Computed values

We ran HSE06 hybrid DFT on interstitial H near the interface of Al2O3 on cation-terminated In0.5Ga0.5As(001) (7.3 Å into the In0.5Ga0.5As from interface 1, the upper cation-terminated (001) face of In0.5Ga0.5As against Al2O3, bonded to 1 As at charge +1, bonded to 1 Ga at charge -1) (remark: one site in one model; one charge is only metastable; this method missed its lab check) and found that its E(+1/0) − EV, with EV of In0.5Ga0.5As is 1.07 eV, its (+1/0) charge transition level below the CBM of In0.5Ga0.5As is -0.55 eV, its (+1/0) charge transition level above the VBM of amorphous Al2O3 is 3.48 eV, its (+1/0) charge transition level below the CBM of amorphous Al2O3 is 1.96 eV, its E(+1/-1) − EV, with EV of In0.5Ga0.5As is 0.76 eV and its (+1/-1) charge transition level below the CBM of In0.5Ga0.5As is -0.24 eV.